Computed values

- SiFCH3* → CH3* + SiF* on Si-terminated CoSi2(111): RPBE//rev-vdW-DF2 (remark: not checked against measurements) ΔE_rxn (species adsorbed separately) 0.07 eV
- the reaction Me-amd* + HCOOH* → HMe-amd* + HCOO* on Ru(10-15), HMe-amd: N,N'-dimethylacetamidine, Me-amd: N,N'-dimethylacetamidinate: r2SCAN+rVV10//rev-vdW-DF2 (remark: not checked against measurements) ΔE_rxn (species adsorbed separately) -0.82 eV
- clean tungsten (110) surface, reaction HfI4 → HfI3* + I* at a full inhibitor layer of acetylacetone (enol) (bound by Hacac → C5H7O2* + ½ H2; 2.7 per nm²), in-plane cell area 1.48 nm²: rev-vdW-DF2//r2SCAN+rVV10 (remark: not checked against measurements) final-state energy with products adsorbed, relative to reactants at infinite separation 0.59 eV
- a-HfO2 with a surface OH coverage of 6.7 per nm², reaction [C6H5S]* + HfCl4 → Cl* + [C6H5S]HfCl3 at a full inhibitor layer of benzenethiol (bound by PhSH + OH* → C6H5S* + H2O; 4.2 per nm²), in-plane cell area 1.19 nm²: r2SCAN+rVV10 (remark: not checked against measurements; in the adsorbed product the ligand only bridges to the surface; one patch of a glass that a learned potential made; other bonds change too) final-state energy with products adsorbed, relative to reactants at infinite separation -0.71 eV
- the reaction Sc(cyclo[CCHCHCHCH])(Me-amd)(Cp)* → Sc(Me-amd)(Cp)* + cyclo[CCHCHCHCH]* on Al/Sc-terminated Al3Sc(111), Me-amd: N,N'-dimethylacetamidinate: r2SCAN+rVV10//rev-vdW-DF2 (remark: this method puts whole depositions too far uphill) ΔE_rxn (species adsorbed separately) 0.10 eV
- CH2CHCCH(ads) → CHCHCCH(ads) + H(ads) on the Mo(110) surface: r2SCAN+rVV10//rev-vdW-DF2 (remark: not checked against measurements) ΔE_rxn (species adsorbed separately) -0.38 eV
- PH* dissociation into H* and P* on the Si-terminated (10-11) surface of hexagonal MoSi2: optB88-vdW//rev-vdW-DF2 (remark: not checked against measurements) ΔE_rxn (species adsorbed separately) -0.69 eV
- α-cristobalite SiO2(101) with 4.9 single silanols per nm², reaction O-Hf(C5H5)(NMe2)2* + iPrOH → O-Hf(C5H5)(NMe2)(OiPr)* + HNMe2 (co-reactant's ligand exchange; following O-H* + HfCp(NMe2)3 → O-Hf(C5H5)(NMe2)2* + HNMe2; the grafted Hf is bonded to one O of the surface), 1.63 nm² cell: HSE06-D3(BJ)//r2SCAN+rVV10 (remark: not checked against measurements; other bonds change too) energy of the separated products relative to the separated reactants -0.83 eV, ΔE_rxn from the separated reactants to the adsorbed products, prior to desorption -1.10 eV, desorption energy of the gaseous product 0.28 eV
- reaction tmeda* → CH3N(CH3)CH2CHN(CH3)CH3* + H* on Al/Ni-terminated NiAl(110), tmeda: tetramethylethylenediamine: r2SCAN+rVV10//rev-vdW-DF2 (remark: not checked against measurements) ΔE_rxn (species adsorbed separately) 0.08 eV
- BHOC(CH3)(CHC(CH3)(O))* → BOC(CH3)(CHC(CH3)(O))* + H* on Rh(211): RPBE//rev-vdW-DF2 (remark: not checked against measurements; a bond is so stretched that an adsorbate may be little more than its pieces) ΔE_rxn (species adsorbed separately) -0.67 eV
- reaction AlH(N(CH3)3)* → Al(N(CH3)3)* + H* on Al-terminated γ-TiAl(110): r2SCAN+rVV10//rev-vdW-DF2 (remark: this method puts whole depositions too far uphill; the slab's lower magnetic state isn't used) ΔE_rxn (species adsorbed separately) -0.37 eV
- Ta(CO)_ads → Ta_ads + CO_ads step on the Al-terminated Al3Ta(110) surface: r2SCAN+rVV10//rev-vdW-DF2 (remark: this method puts whole depositions too far uphill) ΔE_rxn (species adsorbed separately) 1.44 eV
- the reaction CCCC* → CCC* + C* on Ir(111): rev-vdW-DF2 (remark: not checked against measurements) ΔE_rxn (species adsorbed separately) -0.44 eV
- bare (100) face of TiN, reaction Ru(PhEt)(Et-chd) → Ru(PhEt)* + Et-chd* (Ru(PhEt)(Et-chd) = (1-ethyl-1,4-cyclohexadiene)(ethylbenzene)ruthenium) at a full inhibitor layer of 3-hexyne (bound by hexyne → C6H9* + ½ H2; 2.8 per nm²), less one molecule per cell,, in-plane cell area 1.78 nm²: optB88-vdW//r2SCAN+rVV10 (remark: not checked against measurements) final-state energy with products adsorbed, relative to reactants at infinite separation -1.53 eV
- the reaction AlH2(acac)* → AlH(acac)* + H* on Al/Co-terminated CoAl(110), acac: acetylacetonate: rev-vdW-DF2 (remark: this method puts whole depositions too far uphill) ΔE_rxn (species adsorbed separately) -0.09 eV
- dissociation of adsorbed CH2N into HCN* and H* on Si-terminated TaSi2(10-12): rev-vdW-DF2 (remark: not checked against measurements; the surface itself rearranges) ΔE_rxn (species adsorbed separately) 0.28 eV
- clean platinum (111) surface, reaction Hf(NMe2)4 → C8H23HfN4* + H* (by C-H scission; Hf(NMe2)4 = tetrakis(dimethylamido)hafnium) at a full inhibitor layer of bis(dimethylamino)dimethylsilane (bound by SiMe2(NMe2)2 → SiC6H17N2* + ½ H2; 1.2 per nm²), in-plane cell area 1.67 nm²: rev-vdW-DF2//r2SCAN+rVV10 (remark: not checked against measurements; other bonds change too) final-state energy with products adsorbed, relative to reactants at infinite separation -1.10 eV